{"formula": "PtAu5Zn8", "sg": "I-4, #82", "xc": "r2SCAN", "free-carrier plasma frequency [eV]": 5.86, "Fermi velocity vF (rms) [×10⁵ m/s]": 8.54, "ρ0λ product [×10⁻¹⁶ Ω m²]": 13.1, "minimum plasma energy ħω_p [eV]": 5.72, "largest principal plasma frequency [eV]": 6.12, "product of bulk resistivity and mean free path (ρ0λ) along the optimal axis [×10⁻¹⁶ Ω m²]": 11.8}
{"formula": "TiAuGa", "sg": "F-43m, #216", "xc": "r2SCAN", "linear pressure coefficient of Eg [meV/GPa]": 8.2, "calculated volume deformation potential of the band gap aV [eV]": -1.08, "calculated direct band gap deformation potential ∂Eg,dir/∂ln V [eV]": -1.47, "bulk modulus −V(∂P/∂V) [GPa]": 132}
{"formula": "CoRuAlSi", "sg": "Pmmm, #47", "xc": "r2SCAN", "electric field gradient Vzz at Co [×10²¹ V/m²]": -1.86, "asymmetry parameter η of the Co EFG tensor": 0.28, "Co quadrupolar coupling constant CQ (absolute value) [MHz]": 18.8, "highest Co NQR frequency [MHz]": 4.01, "electric field gradient Vzz at Ru [×10²¹ V/m²]": 1.53, "asymmetry parameter η of the Ru EFG tensor": 0.00}
{"formula": "ScPd4Ga2Al", "sg": "R-3m, #166", "xc": "r2SCAN", "lightness (L*)": 75, "colour parameter a*": -3, "colour coordinate b*": 4, "CIELAB chroma C*": 5}
{"formula": "Li3Pm2ErSe6", "sg": "C2/m, #12", "xc": "r²SCAN shifted to the HSE06 gap", "remark": "4f levels left out", "calculated optical absorption onset relative to Eg [eV]": 1.06, "direct absorption onset at α = 10 μm⁻¹ [eV]": 3.37, "α_dir(589 nm) [per μm]": 0.00, "theoretical maximum power conversion efficiency of a 0.5 μm thick solar cell from direct absorption [%]": 1.8}
{"formula": "CuVS2", "sg": "P63/mmc, #194", "xc": "r²SCAN shifted to the HSE06 gap", "refractive index for 589 nm light polarised normal to the c axis": 3.05, "refractive index for 589 nm light polarised parallel to the c-axis": 3.65}
{"formula": "triclinic (NH4)2Mo4O13", "xc": "r²SCAN+rVV10", "calculated minimum direct band gap [eV]": 3.56}
{"formula": "La4RhAgAu2", "sg": "R-3m, #166", "xc": "r2SCAN", "volume per atom [Å³/atom]": 26.0}
{"formula": "NbV2O7", "sg": "Pa-3", "xc": "HSE06", "calculated minimum direct band gap [eV]": 0.38}
{"formula": "MnFe4Al3", "sg": "P4/mmm, #123", "xc": "r2SCAN", "free-carrier plasma frequency [eV]": 2.54, "Fermi velocity vF (rms) [×10⁵ m/s]": 2.58, "ρ0λ product [×10⁻¹⁶ Ω m²]": 22.7, "minimum plasma energy ħω_p [eV]": 2.48, "largest principal plasma frequency [eV]": 2.57, "product of bulk resistivity and mean free path (ρ0λ) along the optimal axis [×10⁻¹⁶ Ω m²]": 19.9}
{"formula": "Mg3InSn", "sg": "P21/m", "xc": "r2SCAN", "electric field gradient Vzz at In [×10²¹ V/m²]": -9.77, "asymmetry parameter η of the In EFG tensor": 0.07, "In quadrupolar coupling constant CQ (absolute value) [MHz]": 182, "highest In NQR frequency [MHz]": 30.4, "electric field gradient Vzz at Sn [×10²¹ V/m²]": -10.8, "asymmetry parameter η of the Sn EFG tensor": 0.63}
{"formula": "Cs3In2F9", "sg": "P-3m1", "xc": "r2SCAN", "average Bader volume per Cs atom [Å3]": 33.7, "average Bader volume per In atom [Å3]": 11.3, "average Bader volume per F atom [Å3]": 16.2}
{"formula": "Ba3YFe2O9", "sg": "P3m1, #156", "xc": "r²SCAN+U", "number of electrons in occupied 2p states per O atom": 5.1, "occupied O 2p band center relative to the valence band maximum [eV]": -2.64}
{"formula": "HfTaMn4", "sg": "P-3m1, #164", "xc": "r2SCAN", "Ta quadrupolar coupling constant CQ (absolute value) [MHz]": 487, "highest Ta NQR frequency [MHz]": 99.1}
{"formula": "SrMg4Ga2", "sg": "Cmmm, #65", "xc": "r2SCAN", "spectral reflectance R(λ) at 450 nm [%]": 64, "spectral reflectance R(λ) at 550 nm [%]": 66, "spectral reflectance R(λ) at 633 nm [%]": 67, "spectral reflectance R(λ) at 650 nm [%]": 66}
{"formula": "C8H16N2S4", "sg": "P21/c, #14", "xc": "r²SCAN+rVV10", "minimum C–H interatomic distance [Å]": 1.09, "minimum C–N interatomic distance [Å]": 1.34, "minimum C–S interatomic distance [Å]": 1.67}
{"formula": "SrPt(PO4)2", "sg": "C2/c, #15", "xc": "r2SCAN", "average Bader volume per Sr atom [Å3]": 17.5, "average Bader volume per Pt atom [Å3]": 12.1, "average Bader volume per P atom [Å3]": 2.9, "average Bader volume per O atom [Å3]": 14.7}
{"formula": "La2Cu3AgAs4", "sg": "P-4m2, #115", "xc": "r2SCAN", "average Bader volume per La atom [Å3]": 21.9, "average Bader volume per Cu atom [Å3]": 13.8, "average Bader volume per Ag atom [Å3]": 18.9, "average Bader volume per As atom [Å3]": 22.3}
{"formula": "ScMgPd4In2", "sg": "R-3m, #166", "xc": "r2SCAN", "minimum Sc–Pd interatomic distance [Å]": 2.76, "minimum Mg–Pd interatomic distance [Å]": 2.78, "minimum Pd–In interatomic distance [Å]": 2.79}
{"formula": "Ba8Rh3Au2", "sg": "C2/m", "xc": "r2SCAN", "net spin moment μS from a spin-orbit calculation [μB per formula unit]": 0.59}
{"formula": "Fr3SiSe3", "sg": "C2/m, #12", "xc": "r²SCAN+rVV10", "electric field gradient Vzz at Si [×10²¹ V/m²]": -2.19, "asymmetry parameter η of the Si EFG tensor": 0.03}
{"formula": "Cs2NbSeBr5", "sg": "I4mm", "xc": "r²SCAN+rVV10", "Nb quadrupolar coupling constant CQ (absolute value) [MHz]": 72.3, "highest Nb NQR frequency [MHz]": 12.1, "electric field gradient Vzz at Se [×10²¹ V/m²]": -14.9, "asymmetry parameter η of the Se EFG tensor": 0.00}
{"formula": "TaRuB", "sg": "Pmma, #51", "xc": "r2SCAN", "bulk modulus B [GPa]": 308}
{"formula": "PuPd", "sg": "Pnma, #62", "xc": "r2SCAN", "total magnetic moment per atom [μB per atom]": 2.78}